DFT results

When the (11-20) AuSn2Bi surface (space group R3m, rhombohedral) (6.4 Å thick layer) is calculated with PBEsol, the E_surf is 0.49 J/m^2.
When Mg substituting for Nb in Ba3SrNb2O9 (space group P-3m1) (1 in 4) is calculated with HSE06, the a-axis length is 5.901 angstrom, the c-axis length is 7.784 angstrom and the volume change per atom is 0.070 %.
We ran PBEsol on neutral V_Al (5-fold site) in CaAgAl6 (space group P4/mmm, tetragonal) (32-site supercell) and found that its electronic DOS in a window of about ±0.4 eV centered on the Fermi energy is 0.291 states/eV per atom.
We ran rev-vdW-DF2 on VCo3 (space group Pm-3m) and found that its electronic DOS in a window of about ±0.4 eV centered on the Fermi energy is 0.978 states/eV per atom.
We ran HSE06 on a two-dimensional crystal of Sn2Ge2S3Se5 (remark: doubtful) and found that its CBM depth below vacuum is 5.52 eV.
When Pt5Se7STe2 (space group P-1, triclinic) (pair in the far arrangement) is calculated with r2SCAN, the electronic DOS in a window of about ±0.4 eV centered on the Fermi energy is 0.235 states/eV per atom.
When neutral V_As (next to 4 Al) in Ga3Al5P4As4 (space group R3m, rhombohedral) (48-atom supercell, referenced to the pure elements) is calculated with PBEsol, the E_f is 3.67 eV.
When Hf3Zr3P2As2 (space group Cm) is calculated with r2SCAN+D3(BJ)+SOC, the electronic DOS in a window of about ±0.4 eV centered on the Fermi energy is 0.504 states/eV per atom.
We ran r2SCAN on Zr3Se2 (space group Fmmm, orthorhombic) and found that its electronic DOS in a window of about ±0.4 eV centered on the Fermi energy is 0.417 states/eV per atom.
When a two-dimensional crystal of Sb4STe5 (space group Cm, monoclinic) (number of layers: 1) is calculated with HSE06+D3, the theoretical lowest direct band-gap energy E_dir is 1.207 eV.
We ran PBEsol on the (100) In2BPAs2 surface (space group Imm2, orthorhombic) (7.6 Å thick layer) and found that its theoretical electronic band gap is 0.00 eV.
We ran r2SCAN on Mn_V (site 1 of 4) in TiV8Mo3 (space group P3m1, trigonal) (substituted fraction x = 1/24) and found that its substitution energy E_sub is -0.17 eV.